First-principles data

The reaction [C8H17O3P]H* + Ru(EtCp)2 → [C8H17O3P]Ru(EtCp)* + EtCpH (Ru(EtCp)2 = bis(ethylcyclopentadienyl)ruthenium) at a full inhibitor layer of octylphosphonic acid (bound by OctPO3H2 + OH* → PC8H18O3* + H2O; 0.7 per nm²) on methylated amorphous SiO2 with 2.8 Si-CH3/nm² and 1.4 OH/nm² (model of SiOCH) (at a gas pressure of 10 Pa, in a 1.45 nm² simulation cell) was studied in transition-state theory on r²SCAN+rVV10 (remark: not checked against measurements; one patch of a glass that a learned potential made; the separated products may be too high; the slab may have a lower form; with estimated vibrations), where its E_a for desorption of the gaseous product (Arrhenius, 250 °C) equals 1.68 eV, its log₁₀ of the Arrhenius prefactor for desorption of the gaseous reaction product, in s⁻¹, at 250 °C equals 19.2 and its log10 of the first-order rate constant for desorption of the gaseous product in s⁻¹ at 250 °C equals 3.1.
The reaction N-H* + MoCl5 → N-MoCl4* + HCl at a full inhibitor layer of 2,2,6,6-tetramethyl-3,5-heptanedione (enol) (bound by Hthd + NH2* → C11H19O2* + NH3; 1.7 per nm²), less one molecule per cell, on amorphous Si3N4 surface with 4.3 NH2 nm⁻² and 4.3 NH nm⁻² (at a gas pressure of 10 Pa, in a 1.16 nm² simulation cell) was studied in transition-state theory on optB88-vdW//r²SCAN+rVV10 (remark: not checked against measurements; its edge-sharing tetrahedra may be unusually reactive; one patch of a glass that a learned potential made; the reference layer relaxed to a lower form; the slab has a lower form; with estimated vibrations), where its E_a for desorption of the gaseous product (Arrhenius, 400 °C) equals 0.85 eV and its log10 of the first-order rate constant for desorption of the gaseous product in s⁻¹ at 400 °C equals 9.7.
Within transition-state theory on rev-vdW-DF2//r²SCAN+rVV10, the reaction O-H* + Hf(NEtMe)4 → O-Hf(NEtMe)3* + HNEtMe (Hf(NEtMe)4 = tetrakis(ethylmethylamido)hafnium) on amorphous Ta2O5 with 4.7 OH per nm² (1.27 nm² cell, gas at 10 Pa) (remark: not checked against measurements; an upper limit; one patch of a glass that a learned potential made; the slab has a lower form) is found to have an E_a for desorption of the gaseous product (Arrhenius, 250 °C) of 0.79 eV and a log10 of the first-order rate constant for desorption of the gaseous product in s⁻¹ at 250 °C of 10.7.
The reaction O-H* + HfI4 → O-HfI3* + HI on TiN(111) ending in a complete oxygen layer at the would-be nitrogen sites, with every third O atom bonded to H (at a gas pressure of 10 Pa, in a 0.93 nm² simulation cell) was studied in transition-state theory on r²SCAN+rVV10 (remark: not checked against measurements), where its E_a for desorption of the gaseous product (Arrhenius, 250 °C) equals 0.27 eV, its log₁₀ of the Arrhenius prefactor for desorption of the gaseous reaction product, in s⁻¹, at 250 °C equals 14.7 and its log10 of the first-order rate constant for desorption of the gaseous product in s⁻¹ at 250 °C equals 12.1.
Within transition-state theory on HSE06-D3(BJ)//r²SCAN+rVV10, the reaction O-H* + HfCl4 → O-HfCl3* + HCl at a full inhibitor layer of butanethiol (bound by BuSH + OH* → C4H9S* + H2O; 3.3 per nm²), less one molecule per cell, on amorphous HfO2 surface bearing 6.7 OH groups per nm² (at a gas pressure of 10 Pa, in a 1.19 nm² simulation cell) (remark: not checked against measurements; one patch of a glass that a learned potential made; the separated products may be too high; with estimated vibrations) is found to have an E_a for desorption of the gaseous product (Arrhenius, 250 °C) of 0.51 eV and a log10 of the first-order rate constant for desorption of the gaseous product in s⁻¹ at 250 °C of 9.4.
Within transition-state theory on rev-vdW-DF2//r²SCAN+rVV10, the reaction C4H9S* + H2O → BuSH + OH* at a full inhibitor layer of butanethiol (bound by BuSH → C4H9S* + ½ H2; 6.1 per nm²) on bare Co(0001) (1.47 nm² cell, gas at 10 Pa) (remark: r2SCAN+rVV10 missed its lab check on layers' densities and losses) is found to have an E_a for desorption of the gaseous product (Arrhenius, 250 °C) of 0.78 eV and a log10 of the first-order rate constant for desorption of the gaseous product in s⁻¹ at 250 °C of 11.1.
Within transition-state theory on rev-vdW-DF2//r²SCAN+rVV10, the reaction C5H9O2* + H2 → tBuCOOH + H* at a full inhibitor layer of pivalic acid (bound by tBuCOOH + OH* → C5H9O2* + H2O; 3.6 per nm²) on amorphous Al2O3 surface bearing 7.2 OH groups per nm² (at a gas pressure of 10 Pa, in a 1.11 nm² simulation cell) (remark: r2SCAN+rVV10 missed its lab check on layers' densities and losses; one patch of a glass that a learned potential made; the slab has a lower form) is found to have an E_a for desorption of the gaseous product (Arrhenius, 250 °C) of 0.97 eV and a log10 of the first-order rate constant for desorption of the gaseous product in s⁻¹ at 250 °C of 9.9.
The reaction O-H* + Ru(EtCp)2 → O-Ru(EtCp)* + EtCpH (Ru(EtCp)2 = bis(ethylcyclopentadienyl)ruthenium) on native oxide of tungsten, modeled as amorphous WO3 with 4.1 OH per nm² (at a gas pressure of 10 Pa, in a 1.46 nm² simulation cell) was studied in transition-state theory on rev-vdW-DF2//r²SCAN+rVV10 (remark: not checked against measurements; one patch of a glass that a learned potential made), where its E_a for desorption of the gaseous product (Arrhenius, 250 °C) equals 1.06 eV and its log10 of the first-order rate constant for desorption of the gaseous product in s⁻¹ at 250 °C equals 9.4.